Computed values

## ordered Hf0.5Zr0.5O2 in No. 4, Au at an interstitial site, alloy with ordered site occupancies
DD-RSH-CAM results
remark: this charge state isn't settled
distance from the Au atom to its nearest neighbour, O (charge -2): 2.47 Å
distance from the Au atom to its nearest neighbour, Zr (charge -3): 2.43 Å

## Pb2ZrTiO6 in No. 160, Au dopant on a Zr site
r2SCAN results
remark: this charge state isn't settled
distance from the Au atom to its nearest neighbour, O (charge +3): 1.99 Å
displacement of the Au atom from the lattice site (charge +3): 0.24 Å

## ferroelectric LiTaO3, Au dopant on a Ta site
r2SCAN results
distance from the Au atom to its nearest neighbour, O (charge +3): 1.97 Å
displacement of the Au atom from the lattice site (charge +3): 0.17 Å
distance from the Au atom to its nearest neighbour, O (charge +2): 1.97 Å
displacement of the Au atom from the lattice site (charge +2): 0.10 Å
distance from the Au atom to its nearest neighbour, O (charge +1): 1.98 Å
displacement of the Au atom from the lattice site (charge +1): 0.11 Å